| Compound | Symmetry | Case | Functional | Remark | Result | expt. |
|---|---|---|---|---|---|---|
| Pd4ZrSrSi4 | No. 99 | - | SevenNet-l3i5 (machine-learned potential) | - | formation enthalpy -0.71 eV/atom | - |
| lutetium hexaboride | No. 221 | - | r2SCAN | - | crystal density 5.915 g/cm3; mean nearest-neighbour (NN) spacing 1.810 Å; cell length a 4.068 Å; mean distance d_avg of the 24 nearest atoms from the Lu site 2.988 Å | density 5.74 g/cm³ (X-ray), a = 4.11 Å (cubic, CsCl type) |
| Ti2W5 | Fmmm | - | EAM (force field) | - | average volume per atom 16.3 Å³ per atom | - |
| cinnabar (HgS) | P3221 | -2.25% biaxial strain in the (10-10) plane, other dimensions held | HSE06@PBE | - | calculated minimum direct band gap 1.792 eV | unstrained HgS (hexagonal, P3121): band gap 2.0 eV (300 K) |
| platinum diphosphide | No. 15 | keeping the NiP2 lattice | HSE06 | doubtful | calculated minimum direct band gap 0.574 eV | - |
| manganese ditelluride | No. 205 | - | HSE06 | - | maximum site-projected spin moment 4.086 μB | ordered moment 5 μB (pyrite, for Mn) |
| Sr2SeSO2 | Cc | - | PBEsol | - | electron band mass 0.74 m0 | - |
| PdFe4 | No. 139 | keeping the Fe4Ni lattice | PBE | - | electronic DOS in a window of about ±0.2 eV centered on the Fermi energy 0.870 states/eV per atom; spin polarization P close to the Fermi level -12.79 %; maximum site-projected spin moment 2.517 μB | - |
| V5FeO9F3 | Amm2 | - | PBE+U | - | cell length a 9.096 Å; unit cell dimension b 6.378 Å; unit-cell parameter c 6.886 Å | - |
| Co2PBr | No. 187 | -0.5% (0001) biaxial strain | PBEsol | - | frequency of the lowest Γ-point optical mode (negative values denote imaginary frequencies) 56.18 1/cm | - |
| ordered HgSe0.5Te0.5 | No. 160 | - | PBE | - | average volume per atom 34.2 Å³ per atom | - |
| ReMgSr2O6 | No. 225 | pressure: 10 GPa | PBE | - | net spin moment 0.09 Bohr magnetons per atom | - |